formula  case  method  remark  ¹⁷O quadrupolar coupling constant C_Q [MHz]
amorphous InGaZnO₄ quenched at 270 K/ps  O atom (bonded to 2 In, 1 Ga and 1 Zn at 1.84 to 2.32 Å), defect-free, quenched sample 2  r2SCAN with semicore states  such values missed their lab check; a learned potential made the glass; the sign means little, as η is near 1  3.55